DFT results

## Na5 Sb1 Se8 W1 in Pnc2, No. 30, (110) surface plane
r²SCAN+rVV10 results
surface energy per unit area: 0.31 J m⁻²

## SrIr3Te6 in P-31m
r2SCAN meta-GGA results
incompressibility: 42 GPa

## Li11 O16 Ti5 in P-1, No. 2
r2SCAN meta-GGA results
mean atomic volume: 8.8 Å³/atom

## Li2SiS3 in Cmc21
r²SCAN+rVV10 results
total magnetic moment per atom: 0.00 μB per atom

## Co3 Nb1 Si3 Ta2 in Pnma, No. 62
r2SCAN meta-GGA results
total magnetic moment per atom: 0.00 μB per atom

## ordered CsTe0.75Se0.25 in P2/m, No. 10
r²SCAN+rVV10 results
mean atomic volume: 42.3 Å³/atom

## Ge1 Se3 Tb1 in P21/c, No. 14, (100) surface plane
r²SCAN+D4 results
remark: 4f levels left out
ionization energy: 4.94 eV

## Ag7 Ga1 Mn1 Se8 Sn3 Te4 in P1, No. 1
r²SCAN+rVV10 results
density ρ: 5.79 g/cm^3
signed distance to the hull of all other phases (positive above): 64 meV/atom
atomization energy per atom: 3.23 eV/atom

## ordered In0.2Al0.8N in Cmc21, No. 36
r2SCAN meta-GGA results
total magnetic moment per atom: 0.00 μB per atom

## PdPtAs4 in P21/c
r²SCAN+rVV10 results
density ρ: 9.26 g/cm^3
signed distance to the hull of all other phases (positive above): 1 meV/atom
atomization energy per atom: 4.28 eV/atom
D(E_F): 0.03 per eV per atom

## Ge1 Hf1 Ir1 in Pnma, No. 62
r2SCAN meta-GGA results
G-modulus: 96 GPa
elastic modulus: 250 GPa

## Y3AgF10 in Fm-3m
HSE06 hybrid DFT results
theoretical smallest valence-to-conduction band separation at the same k-point: 6.09 eV

## Al16 Mg13 in I-43m, No. 217
r2SCAN meta-GGA results
formation energy per atom: 0.03 eV/atom

## K2 Se4 Zn3 in P-4m2, No. 115
r²SCAN+rVV10 results
density ρ: 4.44 g/cm^3
signed distance to the hull of all other phases (positive above): 100 meV/atom
atomization energy per atom: 2.92 eV/atom

## Ca2 Fe2 La1 Na1 O9 Te1 in P21, No. 4
r2SCAN meta-GGA results
density ρ: 4.63 g/cm^3
signed distance to the hull of all other phases (positive above): 77 meV/atom
atomization energy per atom: 5.23 eV/atom

## La1 Ni1 Sn1 Sr1 in Pnma, No. 62
r2SCAN meta-GGA results
mean atomic volume: 28.3 Å³/atom

## Li1 Mn1 O9 P3 in P212121, No. 19, hydrogen at an interstitial site
r²SCAN+U results
single-atom hydrogen binding energy in the host: -2.57 eV
volume change on inserting one H atom: 3.3 Å3
M_tot(host cell + one H atom) − M_tot(host cell): 1 μ_B

## Hf1 O5 Sc2 in C2/c, No. 15
HSE06 hybrid DFT results
theoretical band-gap energy: 5.84 eV

## B1 Ca1 O5 Sb1 in C2/c, No. 15
DD-RSH-CAM with spin-orbit coupling results
offset of the lowest direct gap above the band gap calculated with DD-RSH-CAM: 0.00 eV

## Be2 Gd2 Mg1 O10 Si2 in P21/c, No. 14
r2SCAN meta-GGA results
density ρ: 5.34 g/cm^3
signed distance to the hull of all other phases (positive above): -23 meV/atom
atomization energy per atom: 6.55 eV/atom

## antiperovskite La3InO in Pm-3m, No. 221, (100) surface plane
r2SCAN meta-GGA results
surface energy per unit area: 0.90 J m⁻²

## Ge3 K2 Sr14 Te9 in P2, No. 3
HSE06 hybrid DFT results
theoretical smallest valence-to-conduction band separation at the same k-point: 1.44 eV
theoretical fundamental gap including spin–orbit effects: 1.40 eV

## Cs2 Se4 Sn1 Zn1 in C2/c, No. 15
r²SCAN+rVV10 results
mean surface energy of the equilibrium morphology: 0.30 J m⁻²
area fraction of the dominant facet family in the Wulff shape: 25 %
flatness of the equilibrium crystal habit: 1.36
Wulff shape elongation: 1.04
sphericity Ψ of the equilibrium particle shape: 0.91
nanoparticle formation energy (size 5 nm): -0.970 eV/atom

## Ag1 La3 O6 in P2/m, No. 10, (011) surface plane
r2SCAN meta-GGA results
surface energy per unit area: 0.76 J m⁻²